Within r2SCAN+rVV10, Bi2Se2S (space group R-3m) is found to have a mean Bi Bader volume of 23.5 Å^3, a mean Se Bader volume of 33.4 Å^3 and a mean S Bader volume of 26.6 Å^3.
Within r²SCAN, Fe<sub>2</sub>Pd<sub>9</sub>Sn (space group P4/mmm) is found to have an EFG V<sub>zz</sub> (Fe) of 0.13 ×10²¹ V/m² and a Fe-site field-gradient asymmetry parameter of 0.00.